DFT results

| Formula | Space group | Case | Method | Remark | Result |
|---|---|---|---|---|---|
| B2 TiCo | Pm-3m | - | r²SCAN | - | cell volume per atom 13.4 A^3/atom |
| rhombohedral lanthanum iron zinc oxide La2FeZnO6 | R-3 | Ti(La) defect, 1-in-8 replacement | HSE06 | doubtful: it includes the strain energy of another functional's geometry | substitutional energy -0.18 eV |
| monoclinic NbCr2Se2S4 | Cm | - | rev-vdW-DF2 | - | total magnetic moment per atom 0.52 μB/atom |
| orthorhombic uranium silicide USi | Pnma | (010) surface plane, film thickness 7.0 Å | GGA-PBEsol | - | mean density of states in a window of roughly ±0.2 eV centred on E_F 2.163 states/eV per atom; spin polarisation of the electronic states near the Fermi level 22.77 % |
| tetragonal hafnium tin germanide Hf4SnGe | P4/mcc | (101) surface plane, film thickness 8.4 Å | HSE06 | - | calculated energy gap 0.00 eV |
| tetragonal uranium arsenide UAs2 | P4/nmm | (100) surface plane, film thickness 9.8 Å | LDA | - | mean density of states in a window of roughly ±0.2 eV centred on E_F 2.167 states/eV per atom; spin polarisation of the electronic states near the Fermi level 76.02 %; max. atomic spin moment m_s 1.703 Bohr magnetons |
| orthorhombic sodium gold cobalt oxide Na2AuCoO4 | Amm2 | (010) surface plane, film thickness 7.2 Å | GGA-PBEsol | not the ground state | total magnetic moment per atom 0.25 μB/atom |
| trigonal La-Zn-In compound La3ZnIn2 | P-3m1 | (11-20) surface plane, film thickness 8.1 Å | HSE06 | - | mean density of states in a window of roughly ±0.2 eV centred on E_F 0.797 states/eV per atom |